Simulation summary

Formula, Space group, System, Theory, Remark, Magnetic moment [μB/atom], experiment
Mn3N, P6322, +1.6% biaxial strain in the (10-10) plane, HSE06, -, 2.50, -
FeCoPd4, P2_1/m, -, r²SCAN, -, 1.07, -
K2CoTe2, Ibam, spins ferromagnetic, r²SCAN, -, 0.60, -
potassium nickel trichloride, Pm-3m, with the lattice vectors of KHgCl3, r²SCAN, -, 0.40, -
Cr3CP, Cmcm, -, PBEsol, doubtful, 0.10, -
Mn2Mo3Pt2Ni3, P4/mmm, with the lattice vectors of Mn2Fe3Pt2Ni3, r²SCAN, doubtful, 0.98, -
W2MnPtNi2, P4mm, under biaxial strain of +1.6% in the (100) plane, r²SCAN, -, 0.00, -
Ti2MnFe, P4/mmm, "P4/mmm-type order, 33% pairs of dissimilar atoms", r²SCAN, doubtful, 0.19, -
TaCo4Au, F-43m, FM ordering, PBEsol, doubtful, 0.46, -
GdNi2P2, I4/mmm, uniaxially strained by -1.6% along [100], PBEsol+SOC, -, 1.37, -
HfCrRuAl, F-43m, "+2.4% biaxial strain in the (111) plane, other dimensions held", WC, "doubtful: the k-mesh, or the interpolation on it, may be too coarse", 0.75, -
RbKMoCl4Br2, C2, uniaxially strained by +1.2% along [001], HISS, -, 0.22, -
NiAl2S4, C2/m, -, r²SCAN, -, 0.00, -
Mn2B2Ge, Cmmm, -, PBEsol, -, 0.27, -
Ru2Ir9Co, P4/mmm, -, PBEsol, doubtful, 0.05, -
Co2CuIn2, I4/mmm, "+2.4% uniaxial strain along [100], other dimensions held", r²SCAN, -, 0.70, -
VOH3, Aem2, -, LDA, -, 0.40, -
RhNiPd4, Amm2, -, vdW-DF2, -, 0.59, -
MnFe3Ni12, P4/mmm, -, r²SCAN, -, 1.35, -
PtPd2Ni6, C2/m, with the lattice vectors of PtPd2Cu6, PBEsol, -, 0.59, -
W2Fe3As, P6_3/mmc, all spins aligned parallel, PBEsol+SOC, -, 0.56, -
KMoOsO6, P-31c, -, N12, doubtful, 0.28, -
Cr2NiIr5, I4/mmm, -, PBEsol, -, 0.29, -
L12 CrPt3, Pm-3m, under biaxial strain of +1.5% in the (110) plane, BEEF-vdW, -, 0.70, "unstrained CrPt3 (Cu3Au type, Pm-3m): saturation moment per atom 0.545 μB (0 K, ordered state)"
CsErCdTe3, Cmcm, +1.5% uniaxial strain along [001], HSE06, -, 0.50, -
CoAg6Al, P4/mmm, under biaxial strain of +1.5% in the (001) plane, PBEsol, -, 0.00, -
Ag2CoSnS4, I-4, under biaxial strain of -0.5% in the (001) plane, r²SCAN, -, 0.00, -
MnFeIr2Co2Pb2, P-4m2, with the lattice vectors of MnFeIr2Co2Ga2, r²SCAN, -, 1.37, -
CrCoCuIn, P4/nmm, -, MS1, -, 1.05, -
Tl2MnSnTe4, I-42m, under biaxial strain of -1% in the (001) plane, BLYP, -, 0.00, -
Cu2MoCl6, R-3, under biaxial strain of -0.75% in the (0001) plane, r2SCAN+D3(BJ), -, 0.22, -
Hf4TiV, Amm2, -, PBEsol+SOC, -, 0.37, -